Within r2SCAN+D3(BJ), a neutral O vacancy in ZnCdC2O6 [R-3] (40-atom cell, from the pure elements) is found to have a formation energy of 4.62 eV.
A neutral Si vacancy (next to 3 Mo, 5 Si and 2 W) in W2MoSi6 [Fmmm] (27-atom cell, from the pure elements) was studied in DFT-PBEsol, where its formation energy equals 3.03 eV.
A neutral Cd vacancy (site 3 of 3) in Cd3ZnS4 [P3m1] (under -2.4% of biaxial strain in the (0001) plane (on the ordered crystal's own axes), 32-atom cell, from the pure elements) was studied in RPBE (remark: doubtful: it includes the strain energy of another functional's geometry), where its formation energy equals 2.40 eV.
Within DFT (LDA), neutral antisite tellurium on the molybdenum sublattice (site 4 of 4) in ordered MoSe<sub>1.75</sub>Te<sub>0.25</sub> [P3m1, No. 156] (48-atom cell, from the pure elements) (remark: doubtful: it includes the strain energy of another functional's geometry) is found to have a formation energy of 5.31 eV.
A neutral Mo vacancy (site 2 of 2) in TaWMo2P4 [Amm2] (24-atom cell, from the pure elements) was studied in DFT-PBEsol, where its formation energy equals 2.41 eV.
Within DFT-PBEsol, a neutral zinc vacancy in ZnSiO<sub>3</sub> [C2/m, No. 12] (30-atom cell, from the pure elements) (remark: doubtful: it includes the strain energy of another functional's geometry) is found to have a formation energy of 4.99 eV.
Within DFT-PBE, a neutral nitrogen vacancy in Nb<sub>2</sub>CN [P-3m1, No. 164] (under +2% of biaxial strain in the (0001) plane, 36-atom cell, from the pure elements) (remark: doubtful: it includes the strain energy of another functional's geometry) is found to have a formation energy of 2.04 eV.
Within MACE-MPA-0 (machine-learned potential), neutral antisite germanium on the silicon sublattice (site 2 of 2) in ordered Ge<sub>0.25</sub>Si<sub>0.75</sub>O<sub>2</sub> [Immm, No. 71] (36-atom cell, from the pure elements) is found to have a formation energy of 3.10 eV.
Within DFT-PBEsol, neutral antisite silicon on the germanium sublattice (next to 2 Ge and 2 Si) in ordered Ge<sub>0.75</sub>Si<sub>0.25</sub> [P-1, No. 2] (32-atom cell, Si-rich) is found to have a formation energy of 0.04 eV.
A neutral strontium vacancy in Sr<sub>2</sub>BN<sub>2</sub>Br [R-3m, No. 166] (24-atom cell, from the pure elements) was studied in DFT (LDA) (remark: doubtful: it includes the strain energy of another functional's geometry), where its formation energy equals 7.06 eV.
Within PET-OMat-S (machine-learned potential), a neutral carbon vacancy in Ge<sub>5</sub>Si<sub>2</sub>C [P3m1, No. 156] (32-atom cell, from the pure elements) is found to have a formation energy of -1.60 eV.
Within DFT-PBE, neutral antisite magnesium on the zinc sublattice in ordered Mg<sub>0.5</sub>Zn<sub>0.5</sub>Se [R-3m, No. 166] (28-atom cell, from the pure elements) is found to have a formation energy of -1.74 eV.
Within PBE+D3(BJ), a neutral selenium vacancy in WTaS<sub>3</sub>Se [P3m1, No. 156] (24-atom cell, from the pure elements) is found to have a formation energy of 3.23 eV.
Within DFT (LDA), a neutral P-on-N antisite (site 3 of 3) in Ga5AlN5P [R3] (24-atom cell, from the pure elements) (remark: doubtful: it includes the strain energy of another functional's geometry) is found to have a formation energy of 2.46 eV.
A neutral silicon vacancy (next to 1 Ge, 4 Si and 5 W) in ordered WGe<sub>0.75</sub>Si<sub>1.25</sub> [Amm2, No. 38] (24-atom cell, from the pure elements) was studied in DFT-PBEsol, where its formation energy equals 2.71 eV.
Within DFT-PBE, a neutral Hg vacancy (next to 1 S and 3 Se) in Hg2Zn2S3Se [P3m1] (32-atom cell, from the pure elements) (remark: doubtful: it includes the strain energy of another functional's geometry) is found to have a formation energy of 0.47 eV.